DFT results

With DFT-r2SCAN, we obtain for the (201) surface of La4S3 [Cmmm] a specific surface energy of 0.7 J m⁻². With r2SCAN+rVV10, we obtain for the (11-20) surface of HgInPSe [R3m] a specific surface energy of 0.6 J m⁻². With r2SCAN+rVV10, we obtain for the (101) surface plane of magnesium zinc tin arsenide (MgZnSn$_{2}$As$_{4}$) [I$\bar{4}$] (remark: may be polar) a specific surface energy of 0.9 J m⁻². Calculations on the (10$\bar{1}$2) surface plane of neodymium nitride (Nd$_{3}$N$_{2}$) [P$\bar{3}$m1] with DFT-r2SCAN yield a specific surface energy of 0.8 J m⁻². With r2SCAN+rVV10, we obtain for the (11$\bar{1}$) surface plane of Cu$_{2}$In$_{2}$Te$_{3}$S [C2] a specific surface energy of 0.5 J m⁻². With DFT-r2SCAN, we obtain for the (001) surface plane of silver gallium selenide (AgGa$_{5}$Se$_{8}$) [P$\bar{4}$2m] a specific surface energy of 0.2 J m⁻². Calculations on the (210) surface plane of tungsten osmium boride (W$_{2}$OsB$_{2}$) [Pnnm] with DFT-r2SCAN yield a specific surface energy of 3.0 J m⁻². Calculations on the (100) surface plane of lithium calcium aluminum nitride (LiCaAl$_{3}$N$_{4}$) [I4$_{1}$/a] with DFT-r2SCAN yield a specific surface energy of 1.8 J m⁻². With DFT-r2SCAN, we obtain for the (10-10) surface of Rb2Sc2In2O7 [P-31m] a specific surface energy of 1.0 J m⁻². With DFT-r2SCAN, we obtain for the (001) surface plane of ordered Mg$_{0.5}$Cd$_{0.5}$Te [P$\bar{4}$m2] a specific surface energy of 0.4 J m⁻². Calculations on the (100) surface plane of molybdenum nitride (Mo$_{4}$N$_{3}$) [I4/mmm] with DFT-r2SCAN yield a specific surface energy of 1.1 J m⁻². Calculations on the (010) surface of LiYMo2O8 [P-1] with DFT-r2SCAN yield a specific surface energy of 0.5 J m⁻². Calculations on the (10$\bar{1}$1) surface plane of magnesium tin oxide (Mg$_{2}$SnO$_{4}$) [P$\bar{3}$m1] with DFT-r2SCAN (remark: perhaps lowered by a distortion) yield a specific surface energy of 1.0 J m⁻². Calculations on the (10$\bar{1}$4) surface plane of intermetallic ZrNi$_{3}$Ga$_{2}$ [P6$_{3}$/mmc] with DFT-r2SCAN yield a specific surface energy of 1.8 J m⁻². With DFT-r2SCAN, we obtain for the (110) surface of Ag4CdIn [F-43m] (remark: perhaps lowered by a distortion) a specific surface energy of 0.6 J m⁻². Calculations on the (102) surface plane of magnesium mercury cadmium selenide (Mg$_{2}$HgCdSe$_{4}$) [I$\bar{4}$2m] with r2SCAN+rVV10 yield a specific surface energy of 0.5 J m⁻². With DFT-r2SCAN, we obtain for the (10-1) surface of Nb3NiSi3 [C2/m] (no spin) a specific surface energy of 2.3 J m⁻². With r2SCAN+rVV10, we obtain for the (114) surface plane of MgHgGe$_{2}$P$_{4}$ [I$\bar{4}$] a specific surface energy of 0.9 J m⁻². Calculations on the (100) surface plane of LiBa$_{3}$Zr$_{5}$Ta$_{3}$O$_{21}$ [Cmc2$_{1}$] with DFT-r2SCAN (remark: may be polar) yield a specific surface energy of 1.4 J m⁻². With r2SCAN+rVV10, we obtain for the (130) surface plane of copper cadmium gallium sulfide (CuCdGaS$_{3}$) [C222$_{1}$] a specific surface energy of 0.7 J m⁻². Calculations on the (310) surface plane of Tl$_{8}$S$_{3}$Cl$_{2}$ [C2/m] with r2SCAN+rVV10 (remark: perhaps lowered by a distortion) yield a specific surface energy of 0.3 J m⁻². Calculations on a lutetium metaphosphate(111) slab [Cc, no. 9] with DFT-r2SCAN yield a specific surface energy of 0.9 J m⁻². Calculations on the (170) surface of Sc3Co2Ge3 [Cmcm] (no spin) with DFT-PBEsol yield a specific surface energy of 1.5 J m⁻². Calculations on the (112) surface plane of intermetallic PdCu$_{5}$Al$_{2}$ [P$\bar{4}$m2] with DFT-r2SCAN yield a specific surface energy of 1.5 J m⁻². With r2SCAN+rVV10, we obtain for the (132) surface plane of ordered Mg$_{0.2}$Cd$_{0.8}$Se [I$\bar{4}$] a specific surface energy of 0.5 J m⁻². With r2SCAN+rVV10, we obtain for the (121) surface of BaAuSn [Imm2] (remark: perhaps lowered by a distortion) a specific surface energy of 0.7 J m⁻². With r2SCAN+rVV10, we obtain for the (001) surface plane of lithium zinc indium telluride (LiZn$_{2}$InTe$_{4}$) [I$\bar{4}$2m] a specific surface energy of 0.5 J m⁻². With DFT-r2SCAN, we obtain for the (103) surface plane of intermetallic CaCu$_{6}$In$_{6}$ [Immm] a specific surface energy of 0.9 J m⁻². With DFT-r2SCAN, we obtain for the (001) surface plane of intermetallic Ti$_{5}$Re$_{4}$Al [P4/mmm] a specific surface energy of 1.9 J m⁻². With DFT-r2SCAN, we obtain for the (31$\bar{2}$) surface plane of hafnium zirconium carbide (HfZr$_{4}$C$_{4}$) [C2/m] a specific surface energy of 1.8 J m⁻². With r2SCAN+U, we obtain for the (10-14) surface of NaNi2IO6 [R3] (remark: may be polar) a specific surface energy of 1.0 J m⁻². With DFT-r2SCAN, we obtain for the (11$\bar{2}$0) surface plane of Sc$_{2}$(CN$_{2}$)$_{3}$ [R$\bar{3}$c] a specific surface energy of 0.7 J m⁻².